{"formula": "CoMgAs(1 1 0) surface", "sg": "Pnma, no. 62", "case": "5.0 Å thick layer", "xc": "DFT (PBEsol)", "E_vac − EF [eV]": 4.13}
{"formula": "RhRu4Sc5(1 1 0) surface", "sg": "P4/mmm, no. 123", "case": "6.7 Å thick layer", "xc": "DFT (r2SCAN)", "E_vac − EF [eV]": 4.24}
{"formula": "IrMgGe(1 0 0) surface", "sg": "P4/nmm, no. 129", "case": "10.2 Å thick layer", "xc": "TM", "E_vac − EF [eV]": 4.31}
{"formula": "Ca3Mg4Y2", "case": "(0001) film, about 10 Å thick (on the ordered crystal's own axes), with Ba for the outermost Ca", "xc": "PBEsol+SOC", "E_vac − EF [eV]": 1.93}
{"formula": "Ti4CSb2", "sg": "I4/mmm", "case": "(001) surface, 7.0 Å film", "xc": "r2SCAN+SOC", "E_vac − EF [eV]": 3.59}
{"formula": "In2PtRhBa(1 0 0) surface", "sg": "P4/nmm, no. 129", "case": "4.6 Å thick layer", "xc": "r2SCAN+SOC", "E_vac − EF [eV]": 3.29}
{"formula": "HgSnBi2", "case": "(11-20) film, about 9 Å thick ({110} on the underlying cubic axes)", "xc": "DFT (r2SCAN)", "E_vac − EF [eV]": 4.28}
{"formula": "Ni7Co2(11-20) surface", "sg": "P-31m, no. 162", "case": "4.2 Å thick layer", "xc": "DFT (r2SCAN)", "E_vac − EF [eV]": 4.58}
{"formula": "AlCu2Ni3(0001) surface", "sg": "P-3m1, no. 164", "case": "18.5 Å thick layer", "xc": "DFT (r2SCAN)", "E_vac − EF [eV]": 4.96}
{"formula": "YNi4GaAl2", "sg": "R-3m", "case": "(10-10) surface, 5.8 Å film", "xc": "DFT (LDA)", "E_vac − EF [eV]": 4.16}
{"formula": "Nb4TaSi3(1 0 0) surface", "sg": "I4/mcm, no. 140", "case": "10.0 Å thick layer", "xc": "HSEsol", "E_vac − EF [eV]": 4.37}
{"formula": "B5As3Sb2(1 0 0) surface", "sg": "C2, no. 5", "case": "3.9 Å thick layer", "xc": "DFT (PBEsol)", "remark": "doubtful", "E_vac − EF [eV]": 4.69}
{"formula": "Fe3RhCo2", "sg": "P4/mmm", "case": "(110) surface, 6.0 Å film", "xc": "DFT (r2SCAN)", "E_vac − EF [eV]": 4.87}
{"formula": "Sn4Cu(1 0 1) surface", "sg": "P4/nbm, no. 125", "case": "8.6 Å thick layer", "xc": "DFT (PBEsol)", "E_vac − EF [eV]": 4.08}
{"formula": "InPt5", "case": "(010) thin film, thickness ≈ 8 Å, indexed as {110} in the underlying cubic cell, Rh substituted for the outermost Pt", "xc": "DFT (PBEsol)", "E_vac − EF [eV]": 4.61}
{"formula": "Zr2TaSe6", "case": "neutral Ta-on-Zr antisite in a sheet, 36-atom cell", "xc": "hybrid DFT (HSE06)", "E_vac − EF [eV]": 5.10}
{"formula": "Nb8Ge(0 1 0) surface", "sg": "Fmmm, no. 69", "case": "9.7 Å thick layer", "xc": "HISS", "E_vac − EF [eV]": 4.08}
{"formula": "LaRhGe2", "sg": "Cmcm", "case": "(001) surface, 4.3 Å film", "xc": "hybrid DFT (HSE06)", "E_vac − EF [eV]": 4.00}
{"formula": "BiYLa(1 0 0) surface", "sg": "P4/nmm, no. 129", "case": "11.5 Å thick layer", "xc": "DFT (r2SCAN)", "E_vac − EF [eV]": 3.16}
{"formula": "GaCu2Ni3(1 0 0) surface", "sg": "Cmmm, no. 65", "case": "3.7 Å thick layer", "xc": "DFT (PBEsol)", "E_vac − EF [eV]": 4.91}
{"formula": "AuPt2Fe(1 1 0) surface", "sg": "P4/mmm, no. 123", "case": "3.9 Å thick layer", "xc": "v2-sregTM", "E_vac − EF [eV]": 5.30}
{"formula": "Sn2Ti2NbS10", "sg": "C2/m, no. 12", "case": "2D sheet, number of layers: 2", "xc": "rVV10", "remark": "doubtful: the cells may differ in a second way, such as a distortion that only some of them made, so their differences needn't come from the stated change", "E_vac − EF [eV]": 6.05}
{"formula": "VNbO4", "sg": "Pbcn", "case": "(010) surface, 11.5 Å film", "xc": "WC", "E_vac − EF [eV]": 4.41}
{"formula": "Fe2WV(1 1 0) surface", "sg": "P4/mmm, no. 123", "case": "5.8 Å thick layer", "xc": "DFT (r2SCAN)", "remark": "doubtful", "E_vac − EF [eV]": 4.61}